DFT results

Q: What does LDA give for RbK2InCl4 (P2/m) (-1.5% biaxial strain in the (001) plane)?
A: The calculated band gap is 3.28 eV.